orthorhombic ScZnGaAl (space group Pmmm), substitutional Hf on the Sc site (Hf_Sc), sublattice concentration 1/8 by DFT (PBEsol) → N(E) within ~0.4 eV of E_F 0.307 states/eV per atom
Rb2ScAgF6 (space group Fm-3m), neutral Ag-on-Rb antisite, 30-atom cell by r2SCAN0 (remark: doubtful: the cell's symmetry or starting geometry may have kept it from a lower structure) → calculated max. energy gap near E_F 4.445 eV, calculated energy gap between occupied and unoccupied states 4.445 eV
cubic ordered ZrRhSb0.25As0.75 (space group P-43m) by PET-MAD-S 1.6 (machine-learned potential) → enthalpy of formation -1.14 eV atom⁻¹
tetragonal ordered Hf0.8Ti0.2N(0 0 1) surface (space group I4/m), 4.5 Å slab by PET-OMat-S (machine-learned potential) → surface formation energy 1.19 J m-2
triclinic CsLi2YBr6 (space group P1), neutral vacancy on the Br sublattice (V_Br) (site 6 of 6), 30-atom simulation cell, with respect to the elemental phases by BEEF-vdW (remark: doubtful: it includes the strain energy of another functional's geometry) → E_f 4.18 eV
monoclinic InGa5P4As2 (space group Pm), neutral vacancy on the Ga sublattice (V_Ga) (site 1 of 5), 24-atom simulation cell, with respect to the elemental phases by AM05 (remark: doubtful: it includes the strain energy of another functional's geometry) → E_f 3.71 eV
monoclinic Ga6Te5Se (space group Cm), 2D sheet, 1L by DFT (LDA) → calculated minimum direct band gap 1.344 eV
cubic MgRhCoSi (space group F-43m) by DFT (r2SCAN) → N(E) within ~0.2 eV of E_F 0.388 states/eV per atom, avg. Fermi velocity v_F 3.540 10⁵ m/s
HgZn5Se6 (space group P1) by hybrid DFT (HSE06) → calculated max. energy gap near E_F 1.719 eV, calculated energy gap between occupied and unoccupied states 1.719 eV
tetragonal Nb2Rh (space group I4/mcm) by SevenNet-0 (machine-learned potential) → average volume per atom 17.2 Å^3/atom
tetragonal La2Ag4AlCdIn2 (space group P4mm) by MACE-MPA-0 (machine-learned potential) (remark: doubtful: the cell and its end members may not have kept one structure) → excess enthalpy over a mechanical mixture of P4/mmm LaAg2AlIn and P4/mmm LaAg2CdIn -3.363 meV per atom
orthorhombic dicopper tin trisulfide(0 1 0) surface (space group Imm2), 11.4 Å slab by DFT (LDA) → electron work function 5.05 eV
LaY2ScP4 (space group P2/m), neutral Sc interstitial, 32-atom cell, from the pure elements by hybrid DFT (HSE06) (remark: doubtful: it includes the strain energy of another functional's geometry) → E_f 1.79 eV
orthorhombic tungsten telluride (space group Pmn2_1), 2D sheet, 1L by rev-vdW-DF2 → N(E) within ~0.2 eV of E_F 0.162 states/eV per atom
monoclinic Zr5Ru(1 0 0) surface (space group C2/m), 10.2 Å slab by DFT (r2SCAN) → electron work function 3.39 eV
cubic PbCl3 (space group Fm-3m) by DFT (PBEsol) → B_0 28 GPa
Rb2AsOF5 (space group I4mm), (100) surface, 5.9 Å film by SevenNet-0 (machine-learned potential) → surface formation energy 0.14 J m-2
tetragonal Y2HfN3 (space group I4/mmm), neutral Hf antisite on the Y site (Hf_Y), cell size N_atoms = 30 by hybrid DFT (HSE06) → N(E) within ~0.4 eV of E_F 0.169 states/eV per atom
monoclinic ZrTeSe4 (space group P2/m), 2D sheet, 2-layer by rev-vdW-DF2 → IP 5.85 eV
rhombohedral Mg3Zr2 (space group R-3m) by DFT (PBEsol) → N(E) within ~0.4 eV of E_F 0.801 states/eV per atom
BaTe (space group Pm-3m), As substituting for Te, 1 in 16 by DFT (r2SCAN) → unit-cell parameter a 4.229 Å, mean distance between the dopant and its 8 nearest neighbours 3.582 Å, relative change in mean atomic volume -0.896 %
Ba3Ga2 (space group C2/c), (110) surface, 12.3 Å film by optPBE-vdW → calculated bandgap energy 0.00 eV
tetragonal ordered Cs0.5K0.5InPb (space group P4mm), substitutional Sr on the K site (Sr_K), sublattice concentration 1/4 by DFT (PBEsol) (remark: doubtful) → N(E) within ~0.4 eV of E_F 0.227 states/eV per atom
LaYAgAl (space group F-43m), (110) surface, 5.2 Å film by DFT (r2SCAN) (remark: doubtful) → N(E) within ~0.2 eV of E_F 1.146 states/eV per atom